crystal; symmetry; system; functional; remark; result
orthorhombic Hg4 S3 Se1; No. 25; -; PET-OMat-S (machine-learned potential); -; elastic Debye temperature 166.6 K
trigonal S1 Se1 Ti1; No. 156; -; PBE+D3(BJ); -; density of states within about 0.2 eV of the Fermi level 0.262 states/eV per atom
orthorhombic In1 N3 Sc1 Y1; No. 44; -; PBE0; -; calculated band gap 2.96 eV
WS2; P63/mmc; sheet, 4 layers; PBE+D3(BJ); -; mean electron mass 0.55 electron masses
trigonal Mo1 Se1 Te1; No. 164; isolated sheet, 4L; LDA; -; ionization potential 5.13 eV
Sc2AlN3; -; (10-10) film, about 8 Å thick ({211} on the underlying cubic axes), with Ga for the outermost Sc; r2SCAN+rVV10; -; ionization potential 5.46 eV
anti-K2NiF4-type Ca4Sb2O; -; neutral O monovacancy (VO), supercell size: 35 atoms, reference: pure elements; SevenNet-0 (machine-learned potential); -; defect formation energy 5.70 eV
tetragonal As4 Cd1 Mg1 Si2; No. 82; Sn dopant on an As site (SnAs), substitution level 1/20; PBEsol; -; substitution energy 1.54 eV
trigonal C1 Ge1 Si1 Sn1; No. 156; (11-20) face, 7.4 Å thick layer; PBE; -; surface energy 0.81 J/m²
monoclinic sodium sulfhydrate (NaHS); No. 11; (1 1 0) face, 8.7 Å thick layer; HSE06; -; calculated band gap 4.25 eV
tetragonal Hf1 N2 Ti1; No. 123; neutral N monovacancy (VN) (next to 4 Hf and 2 Ti), 32-atom simulation cell; r2SCAN; -; density of states within about 0.4 eV of the Fermi level 0.417 states/eV per atom
Ni3Sn2Sb2; C2/m; (001) surface, 15.5 Å film; PET-OMat-S (machine-learned potential); -; surface energy 0.63 J/m²
Nb4AsP3; Cm; -; PBEsol; -; density of states within about 0.4 eV of the Fermi level 0.285 states/eV per atom
MnGeCl6; R3; -; rev-vdW-DF2; -; volume 23.6 Å³ per atom
half-Heusler ZrCoSb; -; -; PBEsol; -; volume 18.2 Å³ per atom
FeB-type hafnium monosilicide; No. 62; (0 1 0) face, 7.6 Å thick layer; PBE; -; density of states within about 0.2 eV of the Fermi level 0.482 states/eV per atom
orthorhombic As1 Ga1 In1 P1; No. 25; Sn dopant on an In site (SnIn), dopant: Sn, 12.5%; PBE; -; "lattice constant a 4.147 Å; lattice constant b 4.144 Å; lattice constant c 5.886 Å; mean distance from the doped site to its 4 nearest neighbours 2.618 Å; change in volume per atom 1.108 %"
trigonal C1 N1 Nb1 Ta1; No. 156; O dopant on a N site (ON), doped with 11.1% oxygen and biaxially strained by -0.5% in the (0001) plane; PBE+rVV10L; -; density of states within about 0.4 eV of the Fermi level 0.382 states/eV per atom
Co2NiSi6; I4/mmm; (100) surface, 3.8 Å film; PBEsol; -; "mean distance to the nearest neighbour 2.276 Å; distance between the film's outermost nuclei 2.057 Å; shortest distance between two atoms 2.257 Å"
W4Se5Te3; P3m1; Sb substituting for Te (site 2 of 3), 1 in 9; PBE+D3(BJ); -; "lattice constant a 3.351 Å; lattice constant c 26.18 Å; mean distance from the doped site to its 3 nearest neighbours 2.773 Å; change in volume per atom -0.475 %"
Ti7CN6; R-3m; -; PBEsol; -; "lattice constant a 2.983 Å; lattice constant c 51.11 Å"
rhombohedral Mg1 O5 Zn4; No. 160; N dopant on an O site (NO) (site 4 of 5), dopant: N, 6.67%; PBEsol; -; "lattice constant a 3.227 Å; lattice constant c 39.62 Å; mean distance from the doped site to its 4 nearest neighbours 1.995 Å; change in volume per atom 0.603 %"
tetragonal Al4 Cu1 Rh1; No. 97; -; PBE; -; "lattice constant a 6.030 Å; lattice constant c 5.051 Å; density 4.962 g/cm³; mean distance to the nearest neighbour 2.565 Å; shortest distance between two atoms 2.526 Å"
trigonal Pt2 Se3 Te1; No. 156; I dopant on a Se site (ISe) (site 2 of 3), dopant: I, 16.7%; r2SCAN+D3(BJ); -; density of states within about 0.4 eV of the Fermi level 0.367 states/eV per atom
rhombohedral Al1 Ga1 O3; No. 161; (11-20) face, 9.8 Å thick layer; PET-OMat-S (machine-learned potential); -; surface energy 1.55 J/m²
hexagonal As1 Br3 Cl2 Mg4; No. 189; -; PET-OMAD-S+D3(BJ) (machine-learned potential); -; elastic Debye temperature 202.9 K
ZrTiO4; P21/m; -; r2SCAN; -; shortest distance between two atoms 1.790 Å
B2 MgAu; -; (1 1 0) face, 4.6 Å thick layer; PBE; doubtful; density of states within about 0.2 eV of the Fermi level 0.438 states/eV per atom
monoclinic Al1 Ga2 Li3 O6; No. 12; -; PBE; -; "density 4.417 g/cm³; mean distance to the nearest neighbour 2.003 Å; lattice constant a 5.037 Å; lattice constant b 8.724 Å; lattice constant c 5.129 Å; β of the conventional cell 109.1 °"
tetragonal Cu1 O4 Sn3; No. 107; -; MACE-MPA-0 (machine-learned potential); doubtful: it includes the strain energy of another functional's geometry; energy of formation -1.20 eV per atom
monoclinic C1 Ge2 Si6 Sn3; No. 8; -; rev-vdW-DF2; -; volume 22.5 Å³ per atom
ZrMoSe2Te2; P3m1; Bi substituting for Se (next to 3 Zr), 1 in 8; rev-vdW-DF2; -; density of states within about 0.4 eV of the Fermi level 0.487 states/eV per atom